Calculated properties

Within r2SCAN, LiY2SbO6 in R3 is found to have a theoretical bandgap of 4.63 eV.